Calculated properties

crystal & space group & case & functional & remark & result \\
\hline
Cu impurity at the hcp Ru (20-21)[1-210] symmetric tilt GB & - & Ru-site substitution, solute areal density 4.18 nm⁻² & r2SCAN + Landauer transport & this method missed its lab check on pure metals' clean boundaries; may not be converged & additional specific resistance due to the solute 0.197 fΩ m²; RA 0.663 fΩ m²; mean electron reflection probability 49.9 %; G/A (Landauer) 0.7519 ×10¹⁵ S/m² \\
NF$_3$/Cu(111), clean surface & - & molecular adsorption, coverage 1.14 nm⁻² & rev-vdW-DF2 & the same calculation in r2SCAN+rVV10 missed its lab check; at best metastable, as a reacted form is lower in r2SCAN+rVV10 & electronic adsorption energy ΔE$_{ads}$, exothermic negative -0.13 eV \\
M-phase (P21/c) ZrO$_2$ (100) film with 6 layers of metal ions and vacuum on both sides & - & each face with 1 extra O in peroxide form per 28 Å² surface cell & LDA on r2SCAN+rVV10 geometries & not checked against measurements & surface energy σ (mean of both faces, relative to the crystal and free O2 at 0 K) 1.80 J/m^2; energy measured from the monoclinic (P21/c) bulk and a reservoir of free O$_2$ at 0 K 518.4 meV per cation; E$_{ads}$ per O bound as peroxide (vs. bare film + O$_2$, negative if favorable) -0.032 eV; absolute difference in E$_{vac}$ between the top and bottom surfaces 0.00 eV \\
the reaction MoO(NH)(OH)Cl2* → Mo(NH)(OH)Cl2* + O* on Mo/N-terminated β-Mo2N(001) & - & - & RPBE//rev-vdW-DF2 & - & E$_a$ from the adsorbed reactant 1.32 eV \\
barium platinum germanide BaPtGe$_3$ & I4mm, No. 107 & relaxed using the r2SCAN functional & DFT-PBEsol & - & mean Fermi velocity v$_F$ 7.72 ×10⁵ m/s \\
neutral Co atom interacting with a neutral Re atom in vacuum & - & lowest-energy electronic solution found, vs. two non-interacting atoms & scalar-relativistic ωB97M-V & not checked against measurements & two-body interaction energy at 0.3 Å separation 11008.7 eV; two-body interaction energy at 0.35 Å separation 7266.5 eV; two-body interaction energy at 0.4 Å separation 4899.2 eV; two-body interaction energy at 0.45 Å separation 3414.0 eV; two-body interaction energy at 0.5 Å separation 2446.2 eV; two-body interaction energy at 0.6 Å separation 1312.7 eV \\
amorphous In-Ga-Zn oxide (In:Ga:Zn = 1:1:4) & - & Zn atom (bonded to 4 O; 3.69 Å from the defect) at an O vacancy holding one H (charge -1; as H on metal; the missing O was bonded to 4 Zn; nearest metals Zn at 1.1 Å, Zn at 1.6 Å, Zn at 2.2 Å, Zn at 3.2 Å and Zn at 3.3 Å) & LAK on r2SCAN geometries & such values missed their lab check; a learned potential made the glass; metals trap two of the electrons, and in HSE06 such forms are almost never as stable as charge +1; includes a lasting rearrangement of the glass & ⁶⁷Zn NMR quadrupolar coupling parameter C_Q -23.1 MHz \\
a-Si$_3$N$_4$ with an areal density of 4.3 per nm² for NH$_2$ and 4.3 per nm² for NH & - & (cyclopentadienyl)tris(dimethylamido)hafnium adsorbed on a full inhibitor layer of benzenethiol (bound by PhSH + NH2* → C6H5S* + NH3; 3.4 per nm²), less one molecule per cell,, A = 1.16 nm² per cell & optB88-vdW//r2SCAN+rVV10 & not checked against measurements; one patch of a glass that a learned potential made; the slab has a lower form & E$_{ads}$ of the molecule (negative = bound) -1.14 eV \\
(2×1)-reconstructed Si(100) surface with each dimer atom capped by a single F & - & etch step (*Si)2(*SiF)Si• + CH3Cl(g) → (*Si)2(*SiF)SiCl + CH3(g) (the dangling bond taking Cl from CH3Cl), simulation cell of 1.18 nm² & HSE06-D3(BJ)//r2SCAN+rVV10 with a ωB97M-V cluster correction & not checked against measurements & pre-reaction adsorption energy (negative = favorable) -0.36 eV; E$_{rxn}$ (non-interacting products minus non-interacting reactants) -0.46 eV; energy change on forming the adsorbed products from the separated reactants -0.57 eV; desorption energy E$_{des}$ of the volatile product 0.12 eV \\
tetragonal PbTiO$_3$ with Ta replacing Ti at the 180° domain wall on (100) & - & pseudomorphic to SrTiO$_3$, q = +1, defect coordinates (0.5, 0.5, 0.5) referred to the non-polar parent structure, defect coverage of one per 65 Å² of wall & r2SCAN on r2SCAN+rVV10 geometries & not checked against measurements; uncorrected for its images' field, which can attract the wall & energy of attraction between the defect and the domain wall (negative if they repel) 0.043 eV; energy difference between the two domains (absolute value) 0.001 eV \\
AlEt3 adsorbed on hydroxylated monoclinic HfO2(-111), with 2.3 terminal OH, 2.3 bridging OH and 2.3 H2O per nm² & - & molecular adsorption, coverage 0.76 nm⁻² & RPBE-D3//r2SCAN+rVV10 & not checked against measurements; counts from the monomer, though the vapour can be largely dimers; a bond of the surface opens & electronic adsorption energy ΔE$_{ads}$, exothermic negative -1.54 eV \\
Ti-substituted ZrO$_2$ with the tetragonal P42/nmc structure and an Ti cation fraction of 9.38% & - & fully relaxed Zr$_{29}$Ti$_3$O$_{64}$ supercell, one special quasi-random structure & r2SCAN+rVV10 & the cell is held, and may deform if free & Z*(Ti), mean 5.13 e; Z*(Zr), mean 5.47 e; Z*(O), mean -2.72 e \\
gaseous BEt2Cl & - & name: chlorodiethylborane & B2GP-PLYP-D3(BJ)//ωB97X-D3(BJ) & - & vertical ionization potential 10.27 eV; adiabatic ionisation energy 9.62 eV \\
splitting of chemisorbed CH$_3$NH into adsorbed CH$_2$NH and a hydrogen adatom on Al-terminated Al$_3$Ti(110) & - & - & r2SCAN+rVV10//rev-vdW-DF2 & the same calculation in rev-vdW-DF2 missed its lab check & E$_a$ from the adsorbed reactant 1.55 eV \\
Sc-doped m-Hf$_{0.5}$Zr$_{0.5}$O$_2$ (P21/c), 6.25 cat% Sc, with 1.56% compensating O vacancies & - & epitaxial constraint: polar phase (111), biaxial strain +1%, orientation of lowest energy for this phase, 1 SQS, Hf$_{15}$Zr$_{15}$Sc$_2$O$_{63}$ & DFT (LDA) & not checked against measurements & calculated band gap (counting any defect levels) 3.47 eV \\
SiF$_2$Cl + Cl⁺ + 2e⁻ channel in the electron ionization of gas-phase SiF$_2$Cl$_2$ & - & - & r2SCAN-D4//ωB97X-D3(BJ) & not checked against measurements & thermochemical reaction threshold ΔE(0 K) 17.84 eV \\
tungsten & Im-3m, No. 229 & P in an interstitial position, in equilibrium with PH$_3$ and H$_2$ at 1 bar each, compound phases excluded & DFT-r2SCAN & not checked against measurements & log10 of the equilibrium concentration of dissolved P in atoms per host atom at 100 °C -77.1; log10 of the equilibrium concentration of dissolved P in atoms per host atom at 400 °C -42.4; log10 of the equilibrium concentration of dissolved P in atoms per host atom at 800 °C -26.2 \\
second transition state in the aqueous cleavage of the Si-O bond of Si(OSiH3)F2-OSiH3 (a cluster model of SiO2) by acetic acid & - & 3 further explicit waters, etchant at 1 mol/L, associative path; at this point: Si-O breaks and 2 H transfers & B3LYP-D4/C-PCM & - & Si–O distance to the leaving group 2.283 angstrom; imaginary frequency magnitude 162 cm⁻¹ \\
gas-phase dissociative electron attachment e⁻ + Zr(OtBu) → Zr⁻ + OtBu & - & - & ωB97M-V//ωB97X-D3(BJ) & not checked against measurements; an atom's spin-orbit lowering may be too small & thermochemical reaction threshold ΔE(0 K) 4.59 eV \\
ordered Hf$_{0.5}$Zr$_{0.5}$O$_2$ & Pc, No. 7 & La replacing Zr, polar orthorhombic phase, Hf and Zr in alternate (001) planes, charge +1, spin 1, about C1 symmetry, nucleus: O with 2 Zr at 2.15 to 2.22 Å, 1 Hf at 2.23 Å and 1 O at 2.31 Å, with the most spin & PBEsol on HSE06 geometries & a lower, rearranged state exists; the defect's images may have set the spin's place & a$_{iso}$(¹⁷O) -15.3 MHz; ¹⁷O dipolar hyperfine coupling T (A∥ = a$_{iso}$ + 2T) -35.6 MHz; ¹⁷O quadrupolar coupling constant C$_Q$ -6.47 MHz; Voronoi spin population of the atom 0.464 electrons \\
gaseous Cu & - & name: copper atom & ωB97M-V//ωB97X-D3(BJ) & not checked against measurements & AEA 1.09 eV \\
clean (100) facet of the cubic polymorph of TaN (distorted structure) & - & surface Ta atom (bonded to H and 5 N, and to B of the adsorbate; 0.6 Å below the adsorbate-free surface's top heavy atom; one of 2 alike) beside reacted B2H6 (rearranged), 0.65 nm⁻² coverage & PBEsol ΔSCF on r2SCAN+rVV10 geometries & its lab check passed, but had no case like this; the thin slab distorts; the surface is metastable, as it has a lower form; the slab is probably too thin, so it may be 0.4 eV off; its calibration, in a metal, may not carry over; other products may be lower & binding energy E$_b$ of the tantalum 4f7/2 level with respect to the Fermi energy after calibration to one experimental line 23.60 eV \\
BPSG with an atomic ratio B:P:Si = 3:2:14 (modeled as Si$_{28}$B$_6$P$_4$O$_{75}$) & - & reaction B-O + H2O → B-OH + H-O of one molecule with one B-O bond, single site picked for low TS energy, d(B–O) = 1.37 Å, attacked B coordination 3 O, leaving O coordination 1 B + 1 Si, ∠B–O–Si = 123° & r2SCAN+rVV10 & the glass is a bond-switching model & calculated supercell bandgap at the Γ point prior to insertion of the molecule 5.61 eV; calculated zone-centre energy gap of the cell before the neighbouring molecule reacts 5.80 eV; calculated band gap E$_g$ at Γ for the transition structure 5.70 eV; calculated product-state energy gap of the cell at the Gamma point 5.22 eV \\
amorphous Ga-Zn oxide (Ga:Zn = 1:5) & - & Zn atom (bonded to 3 O and 1 H; to 4 O without the defect; 1.79 Å from the defect) at an O vacancy holding one H (charge +1; as H on metal; the missing O was bonded to 1 Ga and 2 Zn; nearest metals Ga at 1.9 Å, Zn at 2.0 Å, Zn at 2.6 Å, Zn at 2.8 Å and Zn at 2.9 Å) & HSE06 on r2SCAN geometries & such values missed their lab check; a learned potential made the glass; includes a lasting rearrangement of the glass & ⁶⁷Zn NMR quadrupolar coupling parameter C_Q 22.4 MHz \\
interstitial oxygen in amorphous indium gallium zinc oxide (In:Ga:Zn = 4:1:1) & - & site geometry at q = 0: peroxide, O(1)–In 2.21, 2.24 Å, O(2)–In 2.16, 2.19, 2.36 Å & DFT-HSE06 & a learned potential made the glass; not checked against measurements, and a related check on crystals missed; a single hole may be bound too weakly; one site in one model; includes a lasting rearrangement of the glass & effective two-electron correlation energy (U_eff) -0.80 eV \\
TiO$_2$:Y (rutile, 2 Y_Ti + 1 V_O in 8 f.u.) & - & lowest-energy arrangement considered, (101) film with in-plane lattice parameters fixed to those of IrO$_2$, SG P1, axes as in ideal rutile & r2SCAN+rVV10 & not checked against measurements; the rutile cell is partly reconstructed & unit-cell dimension a 4.662 angstrom; unit-cell dimension b 4.482 angstrom; length of lattice vector c 3.218 angstrom; volume per f.u. 33.28 Å³; max. cell-angle deviation from 90° 7.1 deg \\
amorphous 3:1:2 indium-gallium-zinc oxide & - & O atom (bonded to 1 In, 1 Ga and 2 Zn; 2.50 Å from the defect) at an O vacancy holding two H (charge 0; as two H on metals; the missing O was bonded to 1 In, 1 Ga and 2 Zn; nearest metals Zn at 1.9 Å, Ga at 1.9 Å, Zn at 2.2 Å, In at 2.8 Å and Ga at 3.4 Å) & DFT-r2SCAN & such values missed their lab check; a learned potential made the glass & ¹⁷O quadrupole coupling constant (C_Q) -2.13 MHz; quadrupolar asymmetry parameter η$_Q$ 0.77 \\
Si$_{0.5}$Ge$_{0.5}$(100)-(2×1), with one H on each dimer atom, after replacing 4.9 H per nm² by Cl & - & surface area of 1.23 nm² per cell & r2SCAN+rVV10 & one random arrangement of the alloy & broken back-bond count per simulation cell 0.0 \\
TaC with an amorphous structure & - & quenched from the liquid, stationary atoms & LDA + Kubo-Greenwood on PBEsol geometries & the same calculation in r2SCAN missed its lab check on glasses; some light atoms bonded to each other; a learned potential made the glass & ρ$_{res}$ 209 μΩ cm \\
W–O bond cleavage in WO$_2$(OH)-OWO$_2$OH (WO$_3$ cluster model) by two HF molecules in aqueous solution & - & route starting with metal binding of the new group, in 1 M pre-associated etchant with 3 extra explicit solvent waters & LC-ωPBE-D3(BJ)/SMD//B3LYP-D4 & this method missed its lab check; rough, as its top isn't a saddle; the metal has fewer neighbors than in many solids, so may react far more easily than its film; the metal may hold too few waters; ωB97M-V's barriers on metals are below measured ones; forms with a further bridge, which can be much lower, were left out & largest free energy barrier at 25 °C measured from the reactants or any preceding minimum 47.9 kJ/mol; per-bond log10 TST rate (rate in s⁻¹) for 1 M preassociated etchant at T = 25 °C 4.4 \\
gas-phase dissociative electron attachment e⁻ + SnH2Ph → SnHPh⁻ + H & - & - & CCSD(T)//ωB97X-D3(BJ) & not checked against measurements & thermochemical reaction threshold ΔE(0 K) 0.66 eV \\
amorphous gallium zinc oxide (Ga:Zn = 2:1 in atomic ratio) with interstitial fluorine & - & site of a threefold-coordinated fluoride anion at charge -1, F bound to Ga at 1.99 Å and Zn at 2.07 and 2.40 Å, E$_F$ at the bottom of the conduction band, with respect to ½F$_2$ & DFT-r2SCAN & a learned potential made the glass; not checked against measurements; one site in one model & formation energy of the defect in the -1 charge state -3.53 eV \\